* Al2GaP3, (010) thin film, roughly 12 Å in thickness, a {110} face of the cubic parent, outermost phosphorus substituted with nitrogen: HSE06@PBE theoretical band gap 1.5 eV
* Na3Bi [Fm-3m], (110) surface, 13.4 Å film: HSE06 ionization potential 3.6 eV
* GeTe4Zr [Cmc2_1], (110) facet, 11.5-Å-thick slab: PBE average distance from each atom to its closest neighbor 2.747 Å, z_max − z_min of the slab's atomic positions 11.44 Å, min. internuclear distance 2.582 Å
* diamond cubic Si, (111) facet, 12.6-Å-thick slab passivated with hydrogen: r2SCAN electron affinity (EA) 3.7 eV
* Bi2Ca [Cmcm], (001) facet, 9.1-Å-thick slab: r2SCAN surface formation energy 0.5 J m⁻²
* CdMgSe2 [P3m1], neutral H interstitial (H_i), simulation box of 36 atoms: HSE06 theoretical largest E_g near the Fermi energy 1.613 eV, theoretical HOMO-LUMO energy gap ΔE_HL 0.140 eV, highest spin moment of any atom 0.154 Bohr magnetons
* C4Mo3Ti [P-6m2]: MACE-MPA-0 (machine-learned potential) G_VRH 132.3 GPa, E_Hill 354.8 GPa, C11 560.6 GPa, C12 256.9 GPa, C13 267.8 GPa, C33 646.8 GPa
* Al4GaInN6 [Cm]: PBE (remark: doubtful) directionally averaged hole effective mass (harmonic mean) 0.874 m0
* InAlSb2 [R3m], Si substituting for Al, under +0.75% of biaxial strain in the (0001) plane ({111} on the underlying cubic axes), 1 in 7: PBEsol energy of substitution 1.4 eV
* CPTiW [P-6m2], neutral C vacancy (VC), simulation box of 32 atoms: PBEsol mean density of states in a window of roughly ±0.4 eV centred on E_F 0.376 states/eV per atom
* alpha-NaO3V [C2/c], (001) facet, 5.5-Å-thick slab: PBEsol electron affinity (EA) 4.1 eV
* BaCaGa4P4 [P-3m1]: PBE mean density of states in a window of roughly ±0.2 eV centred on E_F 0.042 states/eV per atom
* ZnSe, (10-10) film, about 10 Å thick: PBEsol a 3.974 Å, lattice parameter b 6.530 Å, average distance from each atom to its closest neighbor 2.390 Å, thickness excluding van der Waals radii 8.460 Å
* BiGeInTe4 [R3m], atomically thin sheet, thickness 1 layer: r2SCAN (remark: doubtful: it includes the strain energy of another functional's geometry) formation energy from the elements -0.2 eV/atom
* TaW2Mo2 [C2/m], (100) surface, 12.9 Å film: r2SCAN surface formation energy 3.7 J m⁻²
* AlBGaN4Sc [Aem2]: rev-vdW-DF2 conduction-band effective mass 1.11 m0